harmonic transition-state theory on rev-vdW-DF2 gives HCOOH* → CHOH* + O* on Mo(110) already carrying 5.3 × 10¹⁴ Cl adatoms/cm² (surface cell area 1.12 nm²) (remark: this method missed its lab check on clean surfaces' barriers; the barrier may be too high, as the path starts above the reactants' lowest state; the layer rearranges into a higher form than its reference, and a lower one may exist) a log10 of the backward rate constant in s⁻¹ (300 °C, per site at unit coverages) of 0.5. harmonic transition-state theory on r²SCAN+rVV10//rev-vdW-DF2 gives the reaction Ru(cod)(CO)3* → Ru(cod)(CO)2* + CO* on Ru(0001) (cod: 1,5-cyclooctadiene) (remark: the same calculation in rev-vdW-DF2 missed its lab check on barriers; the saddle is mainly another motion than the bond's breaking) a log10 of the backward rate constant in s⁻¹ (300 °C, per site at unit coverages) of 7.8 and a log10 of the reaction probability per collision from the gas (300 °C) of 0.0. harmonic transition-state theory on r²SCAN+rVV10//rev-vdW-DF2 gives the reaction cyclo[CH(SiI)CHCHCHCH]* → cyclo[CH(Si)CHCHCHCH]* + I* on Si-terminated hexagonal MoSi2(10-11) (remark: the same calculation in rev-vdW-DF2 missed its lab check on barriers; the surface itself rearranges) a log10 of the backward rate constant in s⁻¹ (300 °C, per site at unit coverages) of 1.6. harmonic transition-state theory on RPBE//rev-vdW-DF2 predicts that SiCl₃N(CH₃)₂* → N(CH₃)₂* + SiCl₃* on Si-terminated C54-TiSi₂(111) (remark: only an estimate, as no saddle converged) has a log10 of the backward rate constant in s⁻¹ (300 °C, per site at unit coverages) of -3.2 and a log10 of the reaction probability per collision from the gas (300 °C) of -23.3. harmonic transition-state theory on rev-vdW-DF2 gives the conversion of adsorbed CH₃OH and adsorbed fluorine into adsorbed CH₃O and adsorbed HF on Rh(111) (remark: this method missed its lab check on barriers) a log10 of the backward rate constant in s⁻¹ (300 °C, per site at unit coverages) of 11.4.